MnPd5Au6 (space group Immm) | DFT-r2SCAN | average QTAIM charge of Mn: 1.09 e | average QTAIM charge of Pd: 0.00 e | average QTAIM charge of Au: -0.19 e